DFT results

DFT-r2SCAN predicts that the (10-17) surface of La4HfN5 (R-3m) has a specific surface energy of 0.76 J m-2.
DFT-r2SCAN gives Gd4TiO4Se4 (C2/m) a crystallographic density Dx of 6.85 g/cm^3, a formation energy ΔEcp relative to the most competing phases of -17 meV atom⁻¹ and a cohesion energy of 6.14 eV/atom.
r2SCAN+rVV10 gives sodium metagallate (Fd3̄m) a calculated E_gap of 3.79 eV.
DFT-r2SCAN gives CoO₄Zr (P2/c) a crystallographic density Dx of 5.93 g/cm^3, a formation energy ΔEcp relative to the most competing phases of 128 meV atom⁻¹ and a cohesion energy of 5.90 eV/atom.
DFT-HSE06 gives O₁₈TeTl₆W₂ (P4₂/mnm) a calculated band gap in the presence of spin-orbit coupling of 1.75 eV.
r2SCAN+rVV10 predicts that PaRbSb₂ (R3̄m) has a modulus of rigidity (G) of 17 GPa and a Young's modulus of 44 GPa.
r2SCAN, against HSE06's band edges gives a Be_{Al} center in Al₆O₁₂Te (R3̄) an EA − EV of 1.98 eV and a distance of the deepest charge transition level from the closer band edge of 1.98 eV.
DFT-HSE06 gives B₉Li₂Mg₂N₉Na₂Se₁₆Sn₆ (P6̄m2) a calculated minimum direct energy gap of 1.33 eV.
r2SCAN+rVV10 predicts that AsInMgTe (P3m1) has a bulk modulus K of 48 GPa.
DFT-r2SCAN predicts that the (013) surface of Nb₃Ni₂Si (Imma) (spin polarization neglected) has a specific surface energy of 2.56 J m-2.
RPBE gives the (001) surface of Ge₁₁Sb (P4̄m2) (remark: relaxed again to a volume 10% larger than its try's) a H adsorption energy (RPBE) of -0.15 eV, a RPBE-calculated adsorption energy E_ads for OH of -0.23 eV and an energy of adsorption of H minus that of OH using the Hammer–Hansen–Nørskov revised PBE (RPBE) functional of 0.08 eV.
the study of adsorption in HSE06 (starting from r2SCAN's structures) predicts that the (010) surface of HfO₄Pb (P2/c) has a HSE06-calculated hydrogen adsorption energy ΔE_H of -1.70 eV.
DFT-r2SCAN gives the (0001) surface of In₅O₁₈Sc₃Sn₂Zn₂ (P3) a specific surface energy of 1.36 J m-2.
DFT-HSE06 predicts that B₈CeIn₄O₂₄Sc₃ (R3̄) (remark: the magnetic order is undecided) has a maximum local magnetic moment of 0.94 Bohr magnetons, a saturation magnetization of 0.03 T and an energy of the lowest non-ferromagnetic order relative to the ferromagnetic state of 0.0 meV per magnetic atom.
DFT-r2SCAN gives BaBi4Ti4O15 (Cmc21) a volume of 13.1 Å3/atom.
r2SCAN+U predicts that La2AlCrO6 (R-3) has a volume of 11.3 Å3/atom.
DFT-r2SCAN predicts that KTaB2O6 (Cmc21) has an enthalpy of formation of -2.69 eV/atom.
r2SCAN+U gives Al₄GeNiO₉ (Cc) a calculated minimum direct energy gap of 4.15 eV and a calculated band gap in the presence of spin-orbit coupling of 4.07 eV.
Measurements on Ta3B2 (P4/mbm) find a density of 15 g/cm³ (X-ray). DFT-r2SCAN predicts that Ta3B2 (P4/mbm) has a crystallographic density Dx of 14.92 g/cm^3, a formation energy ΔEcp relative to the most competing phases of -32 meV atom⁻¹, a cohesion energy of 7.99 eV/atom and a density of states at the Fermi level of 0.24 per eV per atom.
DFT-r2SCAN predicts that LiMn₃Sb₂ (P4/nmm) has an enthalpy of formation of -0.30 eV/atom.
r2SCAN+rVV10, against HSE06's band edges gives a P_{S} center in arsenic sesquisulfide (Fd3̄m) a donor ionization energy of 1.31 eV, a dopant acceptor ionization energy EA − EV of 1.89 eV and a distance of the deepest charge transition level from the closer band edge of 1.31 eV.
DFT-r2SCAN predicts that the (230) surface of Li₂S₂Se₂SnZn (Pc) (remark: perhaps lowered by a distortion) has a specific surface energy of 0.37 J m-2.
r2SCAN+rVV10 predicts that HfTiGe2SbTe (P4/nmm) has an enthalpy of formation of -0.60 eV/atom.
DFT-r2SCAN gives the (221) surface of L12 Pd₃Y (Pm3̄m) a workfunction of 3.87 eV.